| compound | symmetry | functional | remark | result |
|---|---|---|---|---|
| tetragonal Bi2RuVO6 | P4/mmm | LDA | - | DOS within ~0.2 eV of EF 0.659 states/eV per atom; electron spin polarization in an energy window around EF 40.44 %; highest spin moment of any atom 0.631 Bohr magnetons |
| rhombohedral CdSnS3 | R32 | LDA | doubtful: the k-mesh, or the interpolation on it, may be too coarse | DOS within ~0.2 eV of EF 0.026 states/eV per atom |